crystal & space group & system & method & remark & result \\
\hline
InGaZnO4 (amorphous) & - & Zn atom (bonded to 5 O; 3.87 Å from the defect) at an O vacancy (charge +2; the missing O was bonded to 1 In, 1 Ga and 2 Zn; nearest metals Zn at 1.9 Å, Ga at 2.0 Å, Zn at 2.4 Å, In at 2.5 Å and Ga at 3.2 Å) & LAK on r²SCAN geometries & such values missed their lab check; a learned potential made the glass & quadrupole coupling C_Q of ⁶⁷Zn 12.3 MHz \\
Hf monomer at a close-packed step on Mo(110) & - & - & transition-state theory on RPBE with r²SCAN+rVV10's prefactor & the same calculation in r2SCAN+rVV10 missed its lab check on barriers & rate per path of hopping along the step's foot (25 °C) 7300 s⁻¹; rate per path of hopping along the step's foot (100 °C) 350000 s⁻¹; rate per path of hopping along the step's foot (250 °C) 3e+07 s⁻¹; rate per path of hopping along the step's foot (400 °C) 3.4e+08 s⁻¹ \\
conversion of surface-bound cyclo[CCCH2CH2CH(O)CCH2CH] to cyclo[CCCH2CH2CH(O)CCHCH] by O adatoms, with OH* as co-product, on Ir(100) & - & - & RPBE//rev-vdW-DF2 & - & activation barrier from the separately adsorbed reactants 1.14 eV \\
reaction Ta(CH3)3Cl2* → Ta(CH3)3Cl* + Cl* on Al-terminated Al3Ta(110) precovered with 5.0 C2H5 per nm² & - & 1.4 nm² surface supercell & RPBE//rev-vdW-DF2 & the barrier may be too high, as the path starts above the reactants' lowest state; the layer rearranges into a higher form than its reference, and a lower one may exist; it binds differently on the clean surface & energy of the transition state less that on the clean surface, both relative to the gas 1.21 eV \\
amorphous phase of As2Se3 & - & one H2O molecule, at the transition state in the bottleneck of one simulation cell, centered 2.18 Å from the nearest atom of the unperturbed glass, shortest contact H···Se 2.22 Å & r²SCAN+rVV10 & a learned potential made the glass; a lower path may be missing & harmonic wavenumber of the guest with the glass held still (7th highest mode) 250 cm-1; harmonic wavenumber of the guest with the glass held still (8th highest mode) 220 cm-1 \\
clean GaAs(110) & - & reaction AsH2C(CH3)3(g) → AsHC(CH3)3* + H* (dissociative adsorption; AsHC(CH3)3 goes to the Ga atom and H to the As atom) at two top atoms that face each other across a trough (bare Ga and bare As), 1.35 nm² cell & transition-state theory on ωB97M-V//r²SCAN+rVV10 & r2SCAN+rVV10 missed its lab check on barriers & log10 of the rate constant of crossing the barrier in s⁻¹ (from the adsorbed state, 400 °C) 6.6; log10 of the rate constant of crossing the barrier in s⁻¹ (from the adsorbed state, 550 °C) 7.7; log10 of the rate constant of crossing the barrier in s⁻¹ (from the adsorbed state, 700 °C) 8.5 \\
the reaction Si3H8* → SiH3SiH2SiH2* + H* on Si-terminated NiSi2(111) precovered with 15.6 Ni per nm² & - & 1.15 nm² cell & harmonic transition-state theory on optB88-vdW//rev-vdW-DF2 & the same calculation in rev-vdW-DF2 missed its lab check on clean surfaces' barriers; an adsorbate has partly split; it may split as it lands & log10 of the forward rate constant in s⁻¹ (200 °C) 11.0; log10 of the forward rate constant in s⁻¹ (300 °C) 11.4; log10 of the forward rate constant in s⁻¹ (400 °C) 11.7 \\
gaseous Ga(EtCp)Me2 & - & name: (ethylcyclopentadienyl)dimethylgallium & G0W0@ωB97X-D3(BJ)//ωB97X-D3(BJ) & - & binding energy of occupied level 1 (counted from the highest, with levels of like energy grouped) 8.1 eV \\
AlI4* → AlI3* + I* step on Al-terminated D0₂₃-ZrAl3(110) & - & - & RPBE//rev-vdW-DF2 & this method puts whole depositions too far uphill & reaction energy (each species adsorbed separately) -1.14 eV \\
the reaction Rh(EtCp)(cod)* → Rh(cyclo[CCH2CH2CHCHCH2CH2CH])(EtCp)* + H* on Rh(211) precovered with 1.1 (EtCp) per nm² & - & 1.78 nm² cell, cod: 1,5-cyclooctadiene & harmonic transition-state theory on rev-vdW-DF2 & this method missed its lab check on clean surfaces' barriers; an adsorbate's ring lies on the surface, and has nearly left its metal; DFT didn't follow the whole path; may be too fast, as any rise to the separated fragments isn't counted & log10 of the forward rate constant in s⁻¹ (200 °C) 9.9; log10 of the forward rate constant in s⁻¹ (300 °C) 10.3; log10 of the forward rate constant in s⁻¹ (400 °C) 10.6 \\
shorted MIM capacitor with a wurtzite Al0.67Sc0.33N(0001) dielectric and Mo(110) electrodes & - & 8 cation planes thick, ordered alloy with zigzag chains of the rarer cation, bcc Mo strained to fit the film, abrupt single-domain model, with Ru in place of the metal of the electrode's first plane at its top interface, polarized toward the top interface & RPBE on r²SCAN+rVV10 geometries & not checked against measurements; an electrode reconstructed & shift of the top interface's electron barrier from the unmodified interface's -0.10 eV \\
h-BN & P63/mmc & Si on B's site next to Si on B's site, at the measured lattice, charge +1, spin 1/2, about C1 symmetry, nucleus: N with 3 B at 1.45 Å, 3.07 Å from the atom with the most spin & PBEsol on HSE06 geometries & - & isotropic ¹⁴N hyperfine coupling a 12.1 MHz; axial ¹⁴N hyperfine coupling b (A∥ = a + 2b) 2.92 MHz; quadrupole coupling eQVzz/h of ¹⁴N 0.23 MHz; net spin on the atom (in its Voronoi cell) 0.068 electrons \\
SiO2 on Si3N4 & - & N atom (bonded to 2 Si at 1.67 to 1.73 Å and 1 Al at 1.85 Å; bonded to the added Al; 2.9 Å into the amorphous Si3N4 from the interface) at a Si dangling bond (backed by three N) with Al in place of the Si (charge -3; spin moment 1 μB; 2.1 Å into the amorphous Si3N4 from the interface) in a stack & HSE06 ΔSCF & atoms' shifts narrowly missed their lab check; one small model of the interface; the mean of any spin-split line & core-level N 1s binding-energy shift (relative to the mean line inside the amorphous Si3N4 without the defect) -2.87 eV \\
Si–O bond cleavage in Si(OSiH3)2(OH)-OSiH3 (SiO2 cluster model) by HF with HCl in aqueous solution & - & 3 extra explicit H2O, [preassociated etchant] = 1 M, associative mechanism & r²SCAN-D4/SMD//B3LYP-D4 & this method missed its lab check & Gibbs energy of the second intermediate relative to the separated reactants (adduct, 25 °C) 48.9 kJ/mol; Gibbs energy of the third transition state relative to the separated reactants (H transfer, 25 °C) 46.7 kJ/mol \\
wurtzite AlN & P63mc & C on N's site next to Zr on Al's site, charge +1, spin 1/2, about C3v symmetry, nucleus: Al with 4 N at 1.88 to 1.96 Å, 7.04 Å from the atom with the most spin & HSE & - & quadrupole coupling eQVzz/h of ²⁷Al 5.46 MHz; field-gradient asymmetry η 0.00; net spin on the atom (in its Voronoi cell) 0.001 electrons; net p spin on the atom (in its PAW sphere) 0.001 electrons \\
antipolar orthorhombic (Pbca) ZrO2 with Ge on 6.25% of the cation sites and Ce on 6.25% of the cation sites & - & stress-free, one quasi-random Zr28Ge2Ce2O64 cell & LDA & not checked against measurements & energy relative to the polar Pca21 phase 6.8 meV per formula unit \\
(001)-oriented CuCl2 surface & - & top Cu atom (originally bonded to 4 Cl) carrying 1 acnac (the surface has 1 Cl fewer; acnac = 4-iminopent-2-en-2-olate), surface unit cell of 1.67 nm² & r²SCAN+rVV10 & a lower magnetic state may exist & Bader charge of the Cu atom 1.09 e; total Bader charge of the ligands -0.41 e; outward displacement of the Cu atom 1.81 Å; length of the Cu atom's shortest bond to the surface 2.26 Å; number of the Cu atom's remaining bonds to the surface 2 \\
an adlayer of CH3C on Al-terminated Ni2Al3(10-11) & - & 1.21 nm² cell & rev-vdW-DF2 & not checked against measurements; the surface itself rearranges & mean formation energy per adsorbate (9.1 per nm², against CH4(g) and H2(g)) 2.13 eV \\
O_i in a-Ga-Zn-O (Ga:Zn = 2:1) & - & averaged over sites, Fermi level at EC, chemical potential from ½O2 & r²SCAN & a learned potential made the glass; not checked against measurements, and a related check on crystals missed & formation energy (charge 0) 0.90 eV; formation energy (charge -2) -1.87 eV \\
beta-silicon nitride & - & Hf_Si–O_N, charge 0, spin 1/2, on the N site with 3 Si at a mean 1.73 Å, about Cs symmetry, nucleus: Si with 4 N at 1.68 to 1.76 Å, 2.95 Å from the atom with the most spin, mean of 2 alike & HSE & this charge is never the stable one; the isotropic part lacks core polarization & isotropic ²⁹Si hyperfine coupling a -4.79 MHz; axial ²⁹Si hyperfine coupling b (A∥ = a + 2b) -3.50 MHz \\
tetragonal niobium trialuminide & I4/mmm, no. 139 & Pd_Nb & PBEsol on r²SCAN geometries & not checked against measurements & solution energy (against bulk Pd and bulk Nb) 0.49 eV \\
nitrogen vacancy with an added hydrogen atom near the interface of Si3N4 deposited on the polar faces of Al0.25Ga0.75N & - & 1.4 Å into amorphous Si3N4 from interface 2 (N face, (000-1), of Al0.25Ga0.75N) & r²SCAN & one site in one model; the passivant doesn't stay bonded at the defect; its depth differs with its charge; this method missed its lab check & N-H bond length (charge state +2) 1.028 Å; harmonic N-H stretch wavenumber (charge state +2) 3325 cm-1; anharmonic N-H stretch wavenumber (charge state +2) 3155 cm-1; harmonic N-D stretch wavenumber (charge state +2) 2430 cm-1; anharmonic N-D stretch wavenumber (charge state +2) 2338 cm-1 \\
dimerized Si(100) slab (2×1 reconstruction, one terminal H per dimer atom) & - & band of the symmetric C-H stretch of CH3 bonded to C (6 modes per cell) at the reacting site after the step Si-H* + Mo(NtBu)2(NMe2)2 → Si-Mo(NtBu)2(NMe2)* + HNMe2, 1.2 nm² supercell & r²SCAN+rVV10 & the product may have lower forms & harmonic wavenumber of the band's lowest mode 3009 cm-1; harmonic wavenumber of the band's highest mode 3018 cm-1 \\
O vacancy with 2 of its neighboring O swapped for 2 N, near the a-SiO2/a-InGaZnO4 interface & - & 0.3 angstroms inside the SiO2 (amorphous) from interface 1 & TASK & one site in one model; a metastable level in HSE06; involves a charge at which two N have bonded as N2 or its anion; the defect moves or rebonds away from this site; includes a wider rearrangement of the stack; the same calculation in HSE06 missed its lab check & transition level above valence band of amorphous InGaZnO4 (+2/+1) 0.42 eV \\
hydroxylated monoclinic HfO2(001), with 7.6 bridging OH per nm² & - & surface Hf atom (bonded to 6 O, and to Cl of the adsorbate; 1.2 Å below the adsorbate-free surface's top heavy atom) beside intact adsorbed Cl2, coverage 0.95 per nm² & PBEsol ΔSCF on r²SCAN+rVV10 geometries & its lab check passed, but had no case like this; less sure for a transition metal in a compound & core-level Hf 4f7/2 binding-energy shift (relative to the substrate's own line) 0.06 eV \\
β-gallium oxide & - & Be_Ga–H_i, charge +1, spin 1/2, on the Ga site with 4 O at a mean 1.84 Å, about C1 symmetry, nucleus: Ga with 4 O at 1.83 to 1.87 Å, 3.23 Å from the atom with the most spin & HSE & - & quadrupole coupling eQVzz/h of ⁶⁹Ga 21.1 MHz; field-gradient asymmetry η 0.70; net spin on the atom (in its Voronoi cell) -0.003 electrons; net s spin on the atom (in its PAW sphere) -0.002 electrons; net p spin on the atom (in its PAW sphere) -0.003 electrons; net d spin on the atom (in its PAW sphere) 0.001 electrons \\
thermal ALD of Ni on Ni(111) from NiCp2, then H2O & - & doses: 10 Pa for 2 s then 100 Pa for 10 s, with 5 s purges & a mean-field microkinetic model on RPBE//rev-vdW-DF2 (worse than guessing on published processes) & this model missed its lab check; the model has no sink for the precursor's carbon, so any that stays limits growth; no growth of Ni; that may be false, as this functional puts deposition too far uphill & net Ni growth per cycle (100 °C) 0.00 atoms/nm²; net Ni growth per cycle (200 °C) 0.00 atoms/nm²; net Ni growth per cycle (300 °C) 0.00 atoms/nm²; net Ni growth per cycle (400 °C) 0.00 atoms/nm² \\
vacant O site near the interface of orthorhombic-phase Hf0.5Zr0.5O2(100) on amorphous Al2O3 & - & at a depth of 4.2 Å in amorphous Al2O3 from interface 1, 3-fold coordinated by Al & r²SCAN & one site in one model; a metastable level in HSE06; not converged with the cell's size; a lower structure may be missing; the same calculation in HSE06 missed its lab check & transition level above valence band of orthorhombic Hf0.5Zr0.5O2 (+2/+1) 3.07 eV \\
germanium & - & Bi_Ge–Vac_Ge, lowest formation energy configuration for each q & HSE & the spin is unsure; it may have changed its form & transition level above the valence band top at -1% strain under uniaxial stress along [110] in the most favourable orientation (0/-1) 0.181 eV \\
rearranged form of amorphous SiO2 with F & - & one impact of a neutral 50 eV Ar atom, incident at 30° from the normal, on a line that passes 1.22 Å from F at the top and 0.88 Å from O 3.1 Å below the top, slab at 0 K, depths below the host's highest atom, negative above it & r²SCAN molecular dynamics & one trajectory, not a mean; a learned potential made the glass & kinetic energy of the slab (at 0.8 fs) 0.00 eV; kinetic energy of the slab (at 5 fs) 0.00 eV; kinetic energy of the slab (at 9.2 fs) 0.02 eV; kinetic energy of the slab (at 13.5 fs) 0.62 eV; kinetic energy of the slab (at 18.2 fs) 3.97 eV; kinetic energy of the slab (at 23 fs) 5.79 eV \\
amorphous mixed oxide of indium, gallium and zinc in the atomic proportions 2:3:1 & - & O atom (bonded to 2 In and 1 Ga; 3.32 Å from the defect) at an O vacancy (charge 0; the missing O was bonded to 1 In, 1 Ga and 2 Zn; nearest metals Ga at 1.3 Å, Zn at 1.8 Å, Zn at 1.9 Å, In at 2.4 Å and In at 3.3 Å) & HSE06 on r²SCAN geometries & such values missed their lab check; a learned potential made the glass & quadrupole coupling C_Q of ¹⁷O 5.92 MHz \\
near-interface C dangling bond with three Si back-bonds at SiO2/4H-SiC(1-100) & - & 1.2 Å into the 4H-SiC from interface 2, total charge 0, reaction: C• + H2 → C-H + H & RPBE & one path at one site in one model; the same calculation in HSE06 missed its lab check & energy of the initial state relative to the neutral dangling bond alone and H2 in the gas 0.04 eV; energy of the transition state relative to the neutral dangling bond alone and H2 in the gas 1.06 eV; energy of the final state relative to the neutral dangling bond alone and H2 in the gas 0.49 eV; reaction energy from separated reactants to separated products 0.39 eV \\